DFT results

Mg$_2$HfZrN$_4$ [P2/m, No. 10]; r2SCAN shifted to the HSE06 gap; n$_∞$ 2.65; ε$_{inf}$ 7.00; RI at 589 nm 2.83; long-wavelength Δn 0.210; birefringence (λ = 589 nm) 0.249; direct absorption onset at α = 1 μm⁻¹ 3.18 eV
C4H12Cu3Mo2N2O10 [P-1]; HSE06 hybrid DFT; calculated bandgap energy 3.50 eV
Ga8BiAs7 [F-43m]; r2SCAN meta-GGA; average partial charge on gallium by Bader partitioning 0.70 e; average partial charge on bismuth by Bader partitioning -0.37 e; average partial charge on arsenic by Bader partitioning -0.75 e
TaGaAl$_2$ [I4/mmm, No. 139]; r2SCAN meta-GGA; abs(C$_Q$) for Ga 52.9 MHz; highest pure quadrupole resonance frequency of gallium 26.5 MHz; electric field gradient V$_{zz}$ at Al -0.44 ×10²¹ V/m²; electric field gradient asymmetry η at the aluminum nucleus 0.00; abs(C$_Q$) for Al 1.56 MHz; highest pure quadrupole resonance frequency of aluminum 0.467 MHz
Cs2KCr2Cl7 [I4/mmm]; r2SCAN+U+rVV10; magnetic polarization J 0.28 T; spin polarization at the Fermi level 100 %
Ca$_2$NiCu [Amm2, No. 38]; r2SCAN meta-GGA; plasma frequency ω$_p$ 3.86 eV; rms Fermi velocity ⟨v_F²⟩^(1/2) 5.64 ×10⁵ m/s; ρλ 19.6 ×10⁻¹⁶ Ω m²; minimum plasma energy ħω_p 2.80 eV; highest plasma frequency ω$_p$ in any direction 4.94 eV; ρλ product along the best axis 12.2 ×10⁻¹⁶ Ω m²
Cs$_4$Rb$_3$KBr$_8$ [R$\bar{3}$m, No. 166]; r2SCAN+rVV10; E$_f$ -1.99 eV per atom
PrMn$_2$Ge$_2$ [I4/mmm, No. 139]; r2SCAN meta-GGA; abs(C$_Q$) for Ge 51.1 MHz; highest pure quadrupole resonance frequency of germanium 8.52 MHz
Pt$_5$InSi [P4/mmm, No. 123]; r2SCAN meta-GGA; bandgap calculated with spin–orbit coupling (SOC) 0.00 eV
YTa$_2$B$_6$ [P6/mmm, No. 191]; r2SCAN meta-GGA; ⟨V$_{Bader}$⟩(Y) 11.4 Å^3; ⟨V$_{Bader}$⟩(Ta) 12.4 Å^3; ⟨V$_{Bader}$⟩(B) 8.8 Å^3
melilite-type Ba$_2$ZnGe$_2$O$_7$; HSE06 hybrid DFT; calculated bandgap energy 5.04 eV
Sr$_2$Au$_4$Ga$_3$Si [P$\bar{4}$m2, No. 115]; r2SCAN meta-GGA; worst-axis ρ$_{0λ}$ 69.4 ×10⁻¹⁶ Ω m²
Ca3AuN [Pm-3m]; r2SCAN meta-GGA; σ$_{abs}$/V for a small spherical nanoparticle in water at λ = 400–700 nm 19 μm²/μm³; σ$_{abs}$/V for a small spherical nanoparticle in water at λ = 700–1350 nm 25 μm²/μm³
LiSr2CeTe4 [P2/m]; r2SCAN+rVV10; average electron effective mass 0.67 m₀
C$_4$H$_{12}$N$_6$O$_3$ [P$\bar{1}$, No. 2]; r2SCAN+rVV10; average partial charge on carbon by Bader partitioning 1.04 e; average partial charge on hydrogen by Bader partitioning 0.28 e; average partial charge on oxygen by Bader partitioning -0.59 e; average partial charge on nitrogen by Bader partitioning -0.95 e
Ti$_4$Ni$_3$ [R$\bar{3}$, No. 148]; r2SCAN meta-GGA; average partial charge on titanium by Bader partitioning 1.05 e; average partial charge on nickel by Bader partitioning -1.40 e